Simulation summary

Compound; Symmetry; System; Method; Result; measured
MnFeTi4O8; F-43m; -2% biaxial strain in the (001) plane; GGA-PBEsol; volume per atom 10.6 Å³/atom; -
tetragonal bismuth oxybromide; -; [100] axis strained by +1.5%, remaining dimensions unchanged; r2SCAN+D4; calculated energy band gap 2.49 eV; unstrained BiOBr (tetragonal matlockite, P4/nmm): optical gap 2.64 eV